Calculated properties

gaseous Hf(OMe)4(SMe2), name: (dimethyl sulfide)tetramethoxohafnium / G0W0@ωB97X-D3(BJ)//ωB97X-D3(BJ) (remark: not checked against measurements) / binding energy of the occupied level numbered 13 from the HOMO, degenerate sets counted once: 15.0 eV / binding energy of the occupied level numbered 14 from the HOMO, degenerate sets counted once: 15.1 eV / binding energy of the occupied level numbered 15 from the HOMO, degenerate sets counted once: 15.2 eV / binding energy of the occupied level numbered 16 from the HOMO, degenerate sets counted once: 15.7 eV / binding energy of the occupied level numbered 17 from the HOMO, degenerate sets counted once: 19.9 eV / binding energy of the occupied level numbered 18 from the HOMO, degenerate sets counted once: 21.4 eV
gaseous NO3, name: the neutral radical of the nitrato ligand / G0W0@ωB97X-D3(BJ)//ωB97X-D3(BJ) (remark: not checked against measurements) / binding energy of the occupied level numbered 13 from the HOMO, degenerate sets counted once: 35.1 eV